Calculated properties

gaseous RhH(C2H4)Cp(SH)
functional: ωB97X-D3(BJ)
dipole moment: 4.09 D

gaseous Ni(SiHCl2)(dmap), dmap: 1-dimethylamino-2-propoxide
functional: ωB97X-D3(BJ)
remark: a ground state's spin is unsure
dipole moment: 5.34 D

gaseous Ta(OH)F4
functional: ωB97X-D3(BJ)
dipole moment: 2.24 D

gaseous MoO2(NH2)Cl
functional: ωB97X-D3(BJ)
dipole moment: 3.86 D

gaseous Al(CH3O)2Cl
functional: ωB97X-D3(BJ)
dipole moment: 0.19 D

gaseous Fe(C17H23)2 (C17H23 has SMILES Cc1ccc(C)[c-]2c(C(C)C)cc(C(C)C)c12), from the crystalline phase in P-1 with Z_prim = 4
functional: rev-vdW-DF2
dipole moment: 0.70 D
mean Fe-C bond length: 2.075 Å

gaseous Ru(Si(OH)3)(EtCp)
functional: ωB97X-D3(BJ)
dipole moment: 1.15 D

gaseous Ta(N(CH3)2)4(OOH)
functional: ωB97X-D3(BJ)
dipole moment: 2.36 D

gaseous Mo(N(CH3)2)(SiH3O)Cl4
functional: ωB97X-V
dipole moment: 7.06 D

gaseous Hf(GeH3)(NMe2)3, name: tris(dimethylamido)(germyl)hafnium
functional: ωB97M-V without VV10//ωB97X-D3(BJ)
dipole moment: 4.10 D

gaseous HfH3Cl
functional: ωB97X-D3(BJ)
dipole moment: 0.52 D

gaseous Al(CH3CH(CH3)O)(SiHClCH3)(CH3)
functional: ωB97X-D3(BJ)
dipole moment: 2.11 D

gaseous Sb(NCO)3, name: tris(isocyanato)antimony
functional: ωB97M-V without VV10//ωB97X-D3(BJ)
dipole moment: 3.94 D

gaseous SiCl2(OH)2
functional: ωB97X-D3(BJ)
dipole moment: 0.47 D

gaseous SiH(N(CH3)2)2(OCH3)
functional: ωB97X-D3(BJ)
dipole moment: 1.84 D

gaseous Ta(CH2SiMe3)Cl4, name: tetrachloro(trimethylsilylmethyl)tantalum
functional: ωB97M-V without VV10//ωB97X-D3(BJ)
dipole moment: 2.41 D

gaseous IrH(acac)Br(CO), acac: acetylacetonate
functional: ωB97X-D3(BJ)
dipole moment: 6.56 D

gaseous MgC18H42Si4, the monomer of Mg2(C9H21Si2)4 (C9H21Si2 has SMILES C[Si](C)(C)C=C[CH-][Si](C)(C)C), from the P21 polymorph, 2 formula units per primitive cell
functional: rev-vdW-DF2
dipole moment: 0.63 D

gaseous Hf(OSiF(OSiH3)2)(MeCp)(CH3)2
functional: ωB97X-D3(BJ)
dipole moment: 2.07 D

gaseous Ru(NH2NH)Cl3
functional: ωB97X-D3(BJ)
dipole moment: 6.36 D

gaseous Sb(N(CH3)2)2(CH3O)
functional: ωB97X-D3(BJ)
dipole moment: 1.61 D

gaseous NbCl4(OiPr), name: tetrachloro(isopropoxo)niobium
functional: ωB97M-V without VV10//ωB97X-D3(BJ)
dipole moment: 4.84 D

gaseous AlH(NH2)2
functional: ωB97X-D3(BJ)
dipole moment: 1.19 D

gaseous Nb(CH3O)2Cl3
functional: ωB97X-D3(BJ)
dipole moment: 1.23 D